Calculated properties

Compound & Space group & System & Functional & Result \\
\hline
PtTe & - & (101) surface slab, about 14 Å thick, with sulfur in place of the outermost tellurium & DFT-HSE06 & valence band maximum below the vacuum level 5.72 eV \\
GaAlTe3 & Cc & (010) surface, 18.9 Å film & DFT-HSE06 & calculated Eg (direct) 1.734 eV \\
GaIn3Se3S & Pmc21, #26 & - & rVV10 & ΔEf -0.52 eV per atom \\
Mg2La3In4 & C2/m & - & DFT-PBEsol & cell volume per atom 27.4 A^3/atom \\